Calculated properties

Q: What does DFT (PBEsol) give for SrPt2As2 (P4/nmm) (-2.4% biaxial strain in the (100) plane) (remark: doubtful)?
A: The strain energy E_s is 10.44 meV/atom.

Q: What does PW91 give for Si7C (P3m1) (-1.6% uniaxial strain along [11-20]) (remark: doubtful: it includes the strain energy of another functional's geometry)?
A: The strain energy E_s is 2.302 meV/atom.

Task: estimate the PET-OMAD-S (machine-learned potential) result for α-gallium(III) phosphate (P3121) (-1.5% uniaxial strain along [11-20]).
Answer: strain energy E_s 0.500 meV/atom and applied uniaxial stress (σ > 0 for tension) -0.801 GPa

Q: What does DFT (PBE) give for BaSrTi2O6 (Amm2) (+3% biaxial strain in the (001) plane)?
A: The strain energy E_s is 20.60 meV/atom and the direction-averaged in-plane stress σ_ip (positive for tension) is 8.258 GPa.

Q: What does PET-OMat-S (machine-learned potential) give for LuYCo4 (F-43m) (+2% uniaxial strain along [110], other dimensions held)?
A: The strain energy E_s is 2.530 meV/atom and the applied uniaxial stress (σ > 0 for tension) is 2.701 GPa.

Task: estimate the MACE-MPA-0 (machine-learned potential) result for GaAlO3 (Cm) (-3% biaxial strain in the (010) plane).
Answer: strain energy E_s 22.09 meV/atom and direction-averaged in-plane stress σ_ip (positive for tension) -11.84 GPa

Task: estimate the rigid-ion Morse (force field) result for SrCaTi2O6 (I-42m) (-2.4% biaxial strain in the (001) plane).
Answer: strain energy E_s 11.36 meV/atom and direction-averaged in-plane stress σ_ip (positive for tension) -6.650 GPa

Task: estimate the MACE-MPA-0 (machine-learned potential) result for NbMo (Cmmm) (-2% biaxial strain in the (001) plane).
Answer: strain energy E_s 14.64 meV/atom and direction-averaged in-plane stress σ_ip (positive for tension) -7.248 GPa

Q: What does PET-OMat-S (machine-learned potential) give for Co7Cu3 (Amm2) (+2% uniaxial strain along [010], other dimensions held)?
A: The strain energy E_s is 3.825 meV/atom and the applied uniaxial stress (σ > 0 for tension) is 5.328 GPa.

Task: estimate the PET-OMAD-S (machine-learned potential) result for InCu3O2 (R-3m) (-0.8% biaxial strain in the (0001) plane).
Answer: strain energy E_s 0.358 meV/atom and direction-averaged in-plane stress σ_ip (positive for tension) -0.474 GPa

Q: What does Tersoff (force field) give for BC8 carbon (-1.2% biaxial strain in the (110) plane)?
A: The strain energy E_s is 5.071 meV/atom and the direction-averaged in-plane stress σ_ip (positive for tension) is -12.75 GPa.

Q: What does PET-OMAD-S (machine-learned potential) give for AgCuSn (I4/mmm) (+1.2% uniaxial strain along [110])?
A: The strain energy E_s is 0.589 meV/atom and the applied uniaxial stress (σ > 0 for tension) is 0.850 GPa.

Q: What does DFT (PBE) give for magnesium germanium nitride (P3m1) (-1.6% uniaxial strain along [0001])?
A: The strain energy E_s is 2.610 meV/atom and the applied uniaxial stress (σ > 0 for tension) is -3.858 GPa.

Task: estimate the MACE-MPA-0+D3(BJ) (machine-learned potential) result for wurtzite indium monoantimonide (+0.8% biaxial strain in the (0001) plane).
Answer: strain energy E_s 1.261 meV/atom and direction-averaged in-plane stress σ_ip (positive for tension) 0.717 GPa

Task: estimate the MACE-MPA-0 (machine-learned potential) result for PdCrO2 (C2/m) (-0.75% biaxial strain in the (010) plane).
Answer: strain energy E_s 1.271 meV/atom and direction-averaged in-plane stress σ_ip (positive for tension) -2.285 GPa

Q: What does Stillinger-Weber (force field) give for HgCd7S6Te2 (P3m1) (-1% biaxial strain in the (0001) plane)?
A: The strain energy E_s is 1.986 meV/atom and the direction-averaged in-plane stress σ_ip (positive for tension) is -1.209 GPa.

Task: estimate the PET-OMat-S (machine-learned potential) result for spinel ferrous chromite (+2% uniaxial strain along [110], other dimensions held).
Answer: strain energy E_s 3.751 meV/atom and applied uniaxial stress (σ > 0 for tension) 5.061 GPa

Task: estimate the MACE-MPA-0 (machine-learned potential) result for indium(II) selenide (I4/mcm) (-1% uniaxial strain along [001]).
Answer: strain energy E_s 0.542 meV/atom and applied uniaxial stress (σ > 0 for tension) -0.591 GPa

Task: estimate the PET-OMAD-S (machine-learned potential) result for molybdenum mononitride (P63/mmc) (+1.6% biaxial strain in the (0001) plane).
Answer: strain energy E_s 8.940 meV/atom and direction-averaged in-plane stress σ_ip (positive for tension) 8.935 GPa

Task: estimate the Tersoff (force field) result for Si3C (P3m1) (+0.8% biaxial strain in the (0001) plane).
Answer: strain energy E_s 0.269 meV/atom and direction-averaged in-plane stress σ_ip (positive for tension) -0.861 GPa

Q: What does PET-OMat-S (machine-learned potential) give for HfTi3Si4 (Pm) (-0.5% biaxial strain in the (001) plane)?
A: The strain energy E_s is 0.653 meV/atom and the direction-averaged in-plane stress σ_ip (positive for tension) is -1.354 GPa.

Task: estimate the PET-MAD-S 1.6 (machine-learned potential) result for HfIr2NiSi4 (Pm) (-0.8% biaxial strain in the (010) plane).
Answer: strain energy E_s 1.506 meV/atom and direction-averaged in-plane stress σ_ip (positive for tension) -2.004 GPa

Q: What does PBE+D3(BJ) give for Cd4Te3Se (P-43m) (+3% biaxial strain in the (111) plane, other dimensions held)?
A: The strain energy E_s is 16.49 meV/atom and the direction-averaged in-plane stress σ_ip (positive for tension) is 2.458 GPa.

Q: What does SevenNet-0 (machine-learned potential) give for MnTi2SnO6 (R3) (+1.5% biaxial strain in the (0001) plane, other dimensions held)?
A: The strain energy E_s is 5.679 meV/atom and the direction-averaged in-plane stress σ_ip (positive for tension) is 4.835 GPa.

Q: What does DFT (PBEsol) give for CdZn4S5 (R3m) (+2.4% biaxial strain in the (0001) plane, other dimensions held)?
A: The strain energy E_s is 10.86 meV/atom and the direction-averaged in-plane stress σ_ip (positive for tension) is 3.668 GPa.

Q: What does RPBE give for Li3LaBi2 (P-3m1) (+1% biaxial strain in the (0001) plane)?
A: The strain energy E_s is 1.247 meV/atom and the direction-averaged in-plane stress σ_ip (positive for tension) is 0.766 GPa.

Task: estimate the DFT (PBE) result for cubic perovskite caesium cadmium fluoride (Pm-3m) (-2.4% biaxial strain in the (001) plane).
Answer: strain energy E_s 8.795 meV/atom and direction-averaged in-plane stress σ_ip (positive for tension) -2.868 GPa

Q: What does Stillinger-Weber (force field) give for Hg6ZnSeTe6 (R3m) (+2% biaxial strain in the (0001) plane)?
A: The strain energy E_s is 5.913 meV/atom and the direction-averaged in-plane stress σ_ip (positive for tension) is 1.452 GPa.

Task: estimate the PET-MAD-S 1.6 (machine-learned potential) result for Hf3MoN4 (Pmn21) (+0.8% uniaxial strain along [001]).
Answer: strain energy E_s 0.950 meV/atom and applied uniaxial stress (σ > 0 for tension) 3.494 GPa

Q: What does PET-MAD-S 1.6+D3(BJ) (machine-learned potential) give for In3Ga2Sb5 (Cm) (-1.2% uniaxial strain along [100])?
A: The strain energy E_s is 1.056 meV/atom and the applied uniaxial stress (σ > 0 for tension) is -0.883 GPa.

Q: What does DFT (PBEsol) give for cadmium diarsenide (I4122) (+1% biaxial strain in the (001) plane)?
A: The strain energy E_s is 0.872 meV/atom and the direction-averaged in-plane stress σ_ip (positive for tension) is 0.614 GPa.

Q: What does RPBE give for an ultrathin sheet of MoSeTe (+3% biaxial strain in its plane)?
A: The strain energy E_s is 20.23 meV/atom and the avg. in-plane σ_2D (tension > 0) is 2.914 N/m.